DFT results

We ran LAK on r2SCAN geometries on an O atom (bonded to 1 In, 1 Ga and 2 Zn at 1.86 to 2.28 Å) in amorphous In-Ga-Zn oxide (In:Ga:Zn = 1:1:4) (defect-free, quenched sample 4) (remark: such values missed their lab check; a learned potential made the glass) and found that its quadrupole coupling C_Q of ¹⁷O is -1.96 MHz.